- Al4GaB7P12 (P3m1, no. 156), two solute atoms far from each other: DFT (PBEsol) (remark: doubtful: the reference from which the result counts may be unsound) energy change ΔE on forming the pair from isolated defects -0.648 eV
- RuNi5 (Pmmn, no. 59), (001) facet, d_slab = 10.0 Å: DFT (r2SCAN) work function Φ 4.22 eV